Simulation summary

Formula, Space group, Theory, Result
Rb₂B₂Se₇, C2/c, r²SCAN+rVV10, hole mass (at 6° from c) 1.3 m_e; hole mass (along b) 2.1 m_e; hole mass (at 6° from the normal to the bc plane) 12 m_e
ordered Sr₁.₅Ca₁.₅Ru₂O₇, P1, r2SCAN, volume 12.6 Å³ per atom
Gd₂SCl₄, C2/c, r2SCAN, mean Bader basin volume (Gd) 16.2 Å³; mean Bader basin volume (S) 26.1 Å³; mean Bader basin volume (Cl) 27.2 Å³
K₂PbNpCl₈, P2/m, r²SCAN+rVV10, electron mass (along b) 6.5 m_e; electron mass (along a) 8.1 m_e
FeTe₃O₇Cl, P2₁/c, r²SCAN+U+rVV10 shifted to the HSE06 gap, refractive index at 589 nm (at 19° from a) 2.08; refractive index at 589 nm (along b) 2.20; refractive index at 589 nm (at 40° from c) 2.25
C₅H₆Br₂N₂O₂, Pnma, r²SCAN+rVV10, distance to the next valence band 0.00 eV
TlS₂IO₈, C2/m, r2SCAN, distance to the next valence band 0.20 eV
Cs2VF4, I4/mmm, r²SCAN+U, magnetic moment 0.00 μB per atom